Formula & Symmetry & Theory & Remark & Result & lab value \\
\hline
R-3m RbLaS2(10-14) on Pm-3m SrTiO3(100) & - & r²SCAN+rVV10 & - & work of separation 0.794 J/m²; shortest distance across 2.44 Å; interface dipole -0.491 eV & - \\
Fm-3m BaF$_2$(110) on a R-3c LaAlO$_3$(11-20) substrate & - & r²SCAN+rVV10 with HSE06 band edges & - & valence offset (film less substrate) -3.29 eV; conduction offset (film less substrate) 0.306 eV & - \\
SiO$_2$ & Pn-3m, #224 & DFT (r2SCAN) & - & shear modulus 147 GPa; Young's modulus 380 GPa & SiO2 (amorphous, fused quartz): shear modulus 31 GPa (293 K); SiO2 (amorphous, silica glass): Young's modulus 69 GPa (fibre) \\
R-3m Ba$_2$PCl(10-14) on a F-43m InP(110) substrate & - & r²SCAN+rVV10 with HSE06 band edges & - & valence offset (film less substrate) 0.356 eV; conduction offset (film less substrate) 0.789 eV & - \\
PbTiO3/NaSbO3 on NdGaO3(001) & - & a dielectric-dependent hybrid+SOC & this method failed a lab check: barrier for electrons & electron barrier from the first layer into the second -0.908 eV & - \\
Im-3m Mo(100) on top of Fm-3m MgO(100) & - & r²SCAN+rVV10 with HSE06 band edges & this method failed a lab check: a barrier's change between two metals on one substrate & electron barrier 2.46 eV; hole barrier 4.24 eV & - \\
AlNa$_2$Si$_3$ON$_5$ & P3$_1$, #144 & DFT (r2SCAN) & - & volume 10.7 Å³ per atom & - \\
Pm-3m TiTc(100) on Fm-3m SrS(100) & - & r²SCAN+rVV10 & - & shortest distance across 2.66 Å; interface dipole 2.12 eV & - \\
Ia-3 Lu$_2$O$_3$(110) on a P4$_2$/nmc HfO$_2$(100) substrate & - & r²SCAN+rVV10 with HSE06 band edges & - & valence offset (film less substrate) 0.0830 eV; conduction offset (film less substrate) -0.505 eV & - \\
Fm-3m NaCl(100) on R-3m TlErS2(0001) & - & r²SCAN+rVV10 with HSE06 band edges & 4f levels left out & valence offset (film less substrate) -3.57 eV; conduction offset (film less substrate) 1.30 eV & - \\
cubic sodium fluoride (100)/cubic cesium hexachloroplatinate (100) interface & - & r²SCAN+rVV10 with HSE06 band edges & - & valence offset (film less substrate) -2.24 eV; conduction offset (film less substrate) 3.44 eV & - \\
W$_9$Nb & P2/m, #10 & DFT (r2SCAN) & - & volume 16.1 Å³ per atom & - \\
F-43m BeS(110) on F-43m BAs(110) & - & r²SCAN+rVV10 with HSE06 band edges & - & valence offset (film less substrate) -2.59 eV; conduction offset (film less substrate) -0.265 eV & - \\
F-43m CdS(100) on a Fm-3m NaBr(100) substrate & - & r²SCAN+rVV10 with HSE06 band edges & - & valence offset (film less substrate) 1.38 eV; conduction offset (film less substrate) -1.85 eV & - \\
I4/mcm Zr2Si(001) on Fm-3m CaO(100) & - & r²SCAN+rVV10 & this method failed a lab check: work of separation & work of separation 1.22 J/m² & - \\
Fm-3m Al(111) on P42/mnm SnO2(101) & - & r²SCAN+rVV10 & - & shortest distance across 1.80 Å; interface dipole -1.63 eV & - \\
P4$_2$/mnm MgF$_2$(110)/Pnma YCuS$_2$(100) interface & - & r²SCAN+rVV10 & - & work of separation 1.15 J/m²; shortest distance across 2.32 Å; interface dipole -0.0120 eV & - \\
WB & Fm-3m, #225 & DFT (r2SCAN) & - & strain at the best match to ZnO(0001) that keeps its symmetry 2.8 %; smallest cell that fits ZnO(0001) within 2% 109 Å²; strain at the best simple match to ZnO(0001) that keeps its symmetry 2.8 %; strain at the best simple match to ZnO(0001) 2.8 % & - \\
P4/mbm V$_3$B$_2$(100)/P4$_2$/mnm GeO$_2$(110) interface & - & r²SCAN+rVV10 & - & shortest distance across 1.45 Å; interface dipole -1.64 eV & - \\
Cd on SiGe(001) & - & DFT (r2SCAN) & - & interface energy 0.653 J/m² & - \\
IrGe/InP(110) stack & - & r²SCAN with HSE06 band edges & this method failed a lab check: a barrier's change between two contacts on one III–V crystal; this method failed a lab check: a barrier's change between two nitrides or other such compounds on Si or Ge & electron barrier 0.360 eV; hole barrier 0.976 eV & - \\
Pn-3m Cu$_2$O(111)/P-3m1 HfS$_2$(0001) interface & - & r²SCAN+rVV10 & - & work of separation 0.716 J/m²; shortest distance across 2.23 Å; interface dipole -0.390 eV & - \\
Hf5Ti4 & P63/mcm & DFT (r2SCAN) & - & net magnetic moment 0.00 μB per atom & - \\
TeO$_2$/SnS$_2$ heterobilayer & - & r²SCAN+rVV10 & - & binding energy 13.5 meV/Å²; spacing 3.12 Å; interface dipole -0.0300 eV & - \\
F-43m ZnSe(110) on Pm-3m SrTiO3(100), fit 3 & - & r²SCAN+rVV10 & - & work of separation 0.639 J/m²; shortest distance across 1.94 Å; interface dipole 2.42 eV & - \\
Pm-3m HoTl(110)/Fm-3m CaF$_2$(110) interface & - & r²SCAN+rVV10 & - & shortest distance across 2.35 Å; interface dipole 3.07 eV & - \\
NiSi/InGaAs$_2$(110) stack & - & r²SCAN with HSE06 band edges & this method failed a lab check: a barrier's change between two contacts on one III–V crystal; this method failed a lab check: a barrier's change between two nitrides or other such compounds on Si or Ge & electron barrier -0.156 eV; hole barrier 0.674 eV & - \\
I-42m Cu$_2$CdGeTe$_4$(110)/I-42d SiO$_2$(100) interface & - & r²SCAN+rVV10 & - & shortest distance across 1.86 Å & - \\
interface of β-(Al$_x$Ga$_{1-x}$)$_2$O$_3$ (x = 0.125) with β-(Al$_x$In$_{1-x}$)$_2$O$_3$ (x = 0.75), pseudomorphic on β-Al$_{0.75}$Ga$_{1.25}$O$_3$(−201) & - & a dielectric-dependent hybrid+SOC & this method failed a lab check: barrier for holes & hole barrier from the first layer into the second -0.0351 eV & - \\
Fd-3m C(110)/P3$_2$21 SiO$_2$(01-11) interface & - & r²SCAN+rVV10 & - & shortest distance across 1.40 Å & - \\
Fm-3m Pd(110) on Ia-3 Mg3P2(110) & - & r²SCAN+rVV10 & this method failed a lab check: work of separation & work of separation 3.08 J/m² & - \\
Fm-3m Cu(110) on F-43m ScNiSb(110) & - & r²SCAN+rVV10 with HSE06 band edges & this method failed a lab check: a barrier's change between two metals on one substrate & electron barrier 0.341 eV; hole barrier 0.0191 eV & - \\